{"compound": "amorphous InGaZnO4", "system": "O atom (neighbours Ga at 1.89 Å (which has 4 O), In at 2.12 Å (6 O), Zn at 2.17 Å (4 O), In at 2.19 Å (5 O); 2.78 Å from the defect) at an O vacancy (charge 0; the missing O was bonded to 1 In, 1 Ga and 2 Zn; nearest metals In at 1.7 Å, Zn at 1.9 Å, Zn at 2.1 Å, Ga at 2.6 Å and In at 3.3 Å)", "method": "r²SCAN with a full core hole", "remark": "such values missed their lab check; a learned potential made the glass", "shift of the onset of the O K-edge absorption (relative to the same atom without the defect) [eV]": -0.13, "shift of the centroid of the O K-edge absorption (relative to the same atom without the defect) [eV]": -0.07}